{"compound": "molybdenum mononitride", "space_group": "Pnma", "system": "ruthenium impurity atoms dissolved, rich limits set by the pure elements or spontaneous vacancies, ignoring other compounds", "method": "PBEsol on r²SCAN geometries", "remark": "the same calculation in r2SCAN missed its lab check; the perfect host can distort, which makes this less sure; this route is in doubt", "Q (V_Mo mechanism, equilibrium, Mo-rich, from the most stable site) [eV]": 3.95, "equilibrium activation energy for diffusion by the Mo vacancy mechanism, relative to its most stable site (N-rich limit) [eV]": 2.88}